Calculated properties

tetragonal Ru4VHf5 [P4/mmm], (110)-oriented surface, film thickness 6.8 Å / HSE06 (remark: doubtful: it includes the strain energy of another functional's geometry) / surface energy: 2.20 J/m2
orthorhombic Au2Ca2Ba [Cmc21], (110)-oriented surface, film thickness 8.3 Å / PET-MAD-S 1.6 (machine-learned potential) / surface energy: 0.67 J/m2
orthorhombic KCO2H [Cmcm], (100)-oriented surface, film thickness 11.7 Å / SevenNet-l3i5 (machine-learned potential) / surface energy: 0.24 J/m2
monoclinic CoBa2N2 [C2/m], (010)-oriented surface, film thickness 5.6 Å / r2SCAN (remark: doubtful) / surface energy: 0.41 J/m2
monoclinic CsAsH2 [Cm], (010)-oriented surface, film thickness 14.8 Å / SCAN+rVV10 (remark: doubtful: it includes the strain energy of another functional's geometry) / surface energy: 0.20 J/m2
tetragonal Zn3AuSr [I4mm], (100)-oriented surface, film thickness 4.3 Å / r2SCAN / surface energy: 0.86 J/m2
tetragonal PdRh2Ru [P4/mmm], (110)-oriented surface, film thickness 3.8 Å / optB88-vdW (remark: doubtful: it includes the strain energy of another functional's geometry) / surface energy: 2.55 J/m2
orthorhombic V2NiO6 [Amm2], (010)-oriented surface, film thickness 10.7 Å / r2SCAN / surface energy: 0.52 J/m2
orthorhombic MgBaSi [Pnma], (010)-oriented surface, film thickness 11.9 Å / LDA (remark: doubtful: it includes the strain energy of another functional's geometry) / surface energy: 0.88 J/m2
orthorhombic CdZn2Te3 [Cmc21], (100)-oriented surface, film thickness 19.7 Å / CHGNet 0.3.0 (machine-learned potential) / surface energy: 0.05 J/m2
tetragonal Ru2LaSiAs [I4mm], (100)-oriented surface, film thickness 8.4 Å / HSE06 (remark: doubtful: it includes the strain energy of another functional's geometry) / surface energy: 1.90 J/m2
RhNi3 [Pm-3m], (111) surface, 8.2 Å film / vdW-DF-cx (remark: doubtful: it includes the strain energy of another functional's geometry) / surface energy: 2.60 J/m2
YPd3Au4 [Immm], (100) surface, 4.0 Å film / PET-OMat-S (machine-learned potential) / surface energy: 1.16 J/m2
rhombohedral PbMgS2 [R-3m], (11-20)-oriented surface, film thickness 3.9 Å / PBEsol / surface energy: 0.32 J/m2
tetragonal CuPd2V [P4/mmm], (110)-oriented surface, film thickness 3.8 Å / HSE06 (remark: doubtful: it includes the strain energy of another functional's geometry) / surface energy: 1.27 J/m2
monoclinic NbRhO4 [P2/c], (010)-oriented surface, film thickness 17.1 Å / MACE-MPA-0 (machine-learned potential) / surface energy: 0.96 J/m2